| crystal | symmetry | case | theory | remark | result |
|---|---|---|---|---|---|
| GdRuPdSi$_{2}$ (100) surface | I$\bar{4}$m2 | slab thickness = 6.1 Å | r²SCAN | - | max. atomic spin moment m$_{s}$ 7.162 μB |
| reidite (ZrSiO$_{4}$) | I4$_{1}$/a | Ta$_{Zr}$, sublattice concentration 1/4 | GGA-PBEsol | - | net magnetic moment of the simulation cell (spin only) 1 μB; max. atomic spin moment m$_{s}$ 0.717 μB |
| Li$_{2}$GaPTe (110) surface | P4/mmm | slab thickness = 10.2 Å | GGA-PBE | - | work function 4.6 eV |
| B20 NiSi | P213 | (001) surface, 4.5 Å film | WC | doubtful: it includes the strain energy of another functional's geometry | surface formation energy 1.3 J m⁻² |
| AlTaO$_{4}$ (100) surface | I$\bar{4}$m2 | slab thickness = 3.8 Å | LDA | - | ionisation energy 8.0 eV |
| L12 Pd$_{3}$Au | Pm$\bar{3}$m | V$_{Au}^{×}$, 32-atom supercell, Au-rich conditions | PET-OMAD-S (machine-learned potential) | - | defect formation energy 1.8 eV |
| TiCuAl$_{4}$ | P4/nmm | - | PET-OMat-S (machine-learned potential) | - | atomic volume 18 Å^3/atom |
| ordered Mg$_{0.5}$Zn$_{0.5}$O | Cm | N$_{O}$ (site 5 of 6), 8.33% N doping | GGA-PBE | - | net magnetic moment of the simulation cell (spin only) 0.999 μB; max. atomic spin moment m$_{s}$ 0.489 μB |